* amorphous indium-zinc oxide (1:5 In:Zn), nearest metal to an H on metal at interstitial H (charge -1): r²SCAN (remark: such values missed their lab check; a learned potential made the glass; some sites aren't minima in HSE06; some sites include a lasting rearrangement of the glass; most sites probably have a lower form) mean abs(C_Q) of ⁶⁷Zn for 22 sites with Zn as that atom 19.5 MHz, minimum magnitude of the ⁶⁷Zn quadrupolar coupling constant C_Q over 22 sites where that atom is Zn 7.9 MHz, max abs(C_Q) of ⁶⁷Zn over 22 sites where the atom is Zn 30.7 MHz, 1σ spread in the magnitude of C_Q(⁶⁷Zn) across 22 Zn sites 6.7 MHz, ⟨abs(C_Q)⟩ of ⁶⁷Zn over 19 sites bonded to 3 O and 1 H 18.7 MHz, ⟨abs(C_Q)⟩ of ⁶⁷Zn over 3 sites bonded to 4 O and 1 H 25.1 MHz
* amorphous In-Ga-Zn oxide (In:Ga:Zn = 3:1:2), metal atom (of those within 4 Å) whose 1s level changes most at an O vacancy (charge +2): LAK on r2SCAN geometries (remark: such values missed their lab check; a learned potential made the glass; some sites include a lasting rearrangement of the glass) mean abs(C_Q) of ⁶⁷Zn for 12 sites with Zn as that atom 34.7 MHz, minimum magnitude of the ⁶⁷Zn quadrupolar coupling constant C_Q over 12 sites where that atom is Zn 14.4 MHz, max abs(C_Q) of ⁶⁷Zn over 12 sites where the atom is Zn 55.3 MHz, 1σ spread in the magnitude of C_Q(⁶⁷Zn) across 12 Zn sites 15.1 MHz, ⁶⁷Zn NQCC magnitude abs(C_Q), averaged over the 6 sites where it is bonded to 4 O 25.8 MHz
* a-InGaZnO (In:Ga:Zn = 2:1:1), metal with a share of the trapped electrons at an O vacancy (charge 0): r²SCAN (remark: such values missed their lab check; a learned potential made the glass; some sites may ionize in a larger cell) mean abs(C_Q) of ⁶⁷Zn for 6 sites with Zn as that atom 22.6 MHz, minimum magnitude of the ⁶⁷Zn quadrupolar coupling constant C_Q over 6 sites where that atom is Zn 14.6 MHz, max abs(C_Q) of ⁶⁷Zn over 6 sites where the atom is Zn 44.8 MHz, 1σ spread in the magnitude of C_Q(⁶⁷Zn) across 6 Zn sites 11.3 MHz, ⁷¹Ga QCC magnitude (C_Q), avg. of 21 sites where the metal is Ga 19.4 MHz, ⁷¹Ga QCC magnitude (C_Q), min. of 21 sites where the metal is Ga 11.7 MHz
* a-InGaZnO (In:Ga:Zn = 3:1:1), metal atom (of those within 4 Å) whose 1s level changes most at interstitial H (charge +1): r²SCAN (remark: such values missed their lab check; a learned potential made the glass; some sites include a lasting rearrangement of the glass) mean abs(C_Q) of ⁶⁷Zn for 6 sites with Zn as that atom 33.9 MHz, minimum magnitude of the ⁶⁷Zn quadrupolar coupling constant C_Q over 6 sites where that atom is Zn 16.4 MHz, max abs(C_Q) of ⁶⁷Zn over 6 sites where the atom is Zn 48.1 MHz, 1σ spread in the magnitude of C_Q(⁶⁷Zn) across 6 Zn sites 10.8 MHz